Simulation summary

MgZn2MoN4 (I-42m, No. 121) by r2SCAN (remark: without LO-TO splitting) → highest Γ-point phonon frequency 860 cm^-1
NaSbCl2F4 (P4_2/m, No. 84) by r2SCAN (remark: without LO-TO splitting) → highest Γ-point phonon frequency 623 cm^-1
Ba3Sc2Bi4 (C2/m, No. 12) by r²SCAN+rVV10 (remark: without LO-TO splitting) → highest Γ-point phonon frequency 235 cm^-1
Cu2GeSe3 (Cc, No. 9) by r2SCAN (remark: without LO-TO splitting) → highest Γ-point phonon frequency 273 cm^-1
LaFe3(BO3)4 (R32) by r²SCAN+U (remark: without LO-TO splitting) → highest Γ-point phonon frequency 1308 cm^-1
LaInOSe2 (P4/nmm, No. 129) by r2SCAN (remark: has imaginary modes; without LO-TO splitting) → highest Γ-point phonon frequency 460 cm^-1
NaLa2RuO6 (P2_1/c, No. 14) by r2SCAN (remark: without LO-TO splitting) → highest Γ-point phonon frequency 675 cm^-1
BaCaAuBi (F-43m) by r²SCAN+rVV10 (remark: without LO-TO splitting) → highest Γ-point phonon frequency 130 cm^-1
SnNbF7 (P2_1/m, No. 11) by r²SCAN+rVV10 (remark: has imaginary modes; without LO-TO splitting) → highest Γ-point phonon frequency 656 cm^-1
CuBC4N4 (P-43m, No. 215) by r2SCAN (remark: without LO-TO splitting) → highest Γ-point phonon frequency 2315 cm^-1
Hf2NbC3 (P-3m1) by r2SCAN (remark: without LO-TO splitting) → highest Γ-point phonon frequency 651 cm^-1
SrPdIrO6 (P-31c, No. 163) by r2SCAN (remark: without LO-TO splitting) → highest Γ-point phonon frequency 699 cm^-1